Q: What does r²SCAN give for GaCa2PN4 (space group Pmn2_1, #31)?
A: The E_b (hydrogenic donor) is 45.1 meV, the effective donor Bohr radius a_D is 13.8 Å and the total (electronic + ionic) dielectric constant ε_0 for screening of a point charge is 11.5.

Q: What does r²SCAN+rVV10 give for Tm3O4Cl (space group Cmcm, #63)?
A: The heat of formation is -3.87 eV/atom.

Q: What does derived from HSE06, and from the study of self-trapping (r²SCAN, with the carrier's self-interaction removed), with any spin-orbit correction give for ThTi2O6 (space group C2/m)?
A: The calculated bandgap with any SOC correction, minus the depth of the electron polaron level is 3.59 eV.

Q: What does r²SCAN give for Ca4Cu3Al (space group Pmm2)?
A: The volumetric mass density is 3.15 g/cm3, the decomposition energy (negative if stable) is 55 meV atom⁻¹, the energy of cohesion is 3.07 eV/atom and the DOS at the Fermi level is 0.62 per eV per atom.

Q: What does B3LYP give for ordered Sn0.9375Ge0.0625O2 (space group Fmmm, #69)?
A: The calculated electronic band gap is 2.82 eV.

Q: What does r²SCAN give for InSrBaSbO6(211) (space group F-43m, #216)?
A: The γ_surf is 1.46 J/m².

Task: estimate the GGA-PBEsol result for orthorhombic perovskite InLaO3.
Answer: magnetic moment 0.00 μ_B/atom

Q: What does r²SCAN+rVV10 give for NbTeSe (space group R3m)?
A: The shear modulus μ is 26 GPa and the Young's modulus (Y) is 65 GPa.